We ran r2SCAN on a neutral copper vacancy defect in Cu2Sb (dicopper antimonide) (#129) (site 2c at 0.25 0.25 0.27, Cu-rich) and found that its unrelaxed formation energy is 0.02 eV and its change of net moment is 0.0 μB.
When zinc-site cobalt in Ba3ZnNb2O9 (barium zinc niobium oxide) (#164) is calculated with r2SCAN with HSE06 band edges (remark: further charges may be stable), the zero phonon line (electron capture at charge +1) is 2.38 eV, the relaxation energy (electron capture at charge +1) is 0.86 eV, the mean phonon energy (electron capture at charge +1) is 67 meV, the lower bound on the Huang Rhys factor (electron capture at charge +1) is 12.8, the classical barrier to nonradiative capture (electron capture at charge +1) is 0.66 eV and the emission peak if radiative (electron capture at charge +1) is 1.51 eV.
We ran HSE06 on lithium at an interstitial site in Nb2O5 (diniobium pentoxide) (#1) and found that its transition level above valence band (+1/0) is 3.04 eV and its transition level below conduction band (+1/0) is 0.01 eV.
We ran HSE06 on the (10-10) facet of BaGa2O4 (barium gallate) (#182) (top layer Ba2O2, then Ga2O3, from the bulk band edges) and found that its ionization potential is 6.21 eV.
We ran r2SCAN+rVV10 on the (0 0 1) facet of ordered InAs0.25P0.75 (#38) (top layer half a layer of In, then 2 P, from the bulk band edges) and found that its electron affinity is 4.12 eV.
We ran r2SCAN with HSE06 band edges on antisite aluminum on the selenium sublattice in chalcopyrite copper aluminum selenide (#122) (in the growth that favours it most) and found that its formation energy with Fermi level at valence band top (charge +1) is 3.23 eV, its formation energy with Fermi level at valence band top (charge 0) is 4.32 eV, its formation energy with Fermi level at valence band top (charge -1) is 6.16 eV and its formation energy with Fermi level at valence band top (charge -2) is 8.63 eV.
When Sn on Hf's site next to interstitial N in monoclinic HfO2 (P21/c) is calculated with HSE06, the transition level above valence band (+3/+2) is 1.23 eV, the transition level below conduction band (+3/+2) is 4.46 eV, the transition level above valence band (+2/+1) is 2.00 eV, the transition level below conduction band (+2/+1) is 3.69 eV, the transition level above valence band (+1/0) is 2.36 eV and the transition level below conduction band (+1/0) is 3.33 eV.
We ran r2SCAN+rVV10 on FeTa2S4 (#164) and found that its exfoliation energy is 26.6 meV/Å², its exfoliation energy is 36 meV/atom, its layer states at Fermi level is 0.30 per eV per atom, its layer work function is 5.83 eV and its layer net moment is 3.34 μB per formula unit.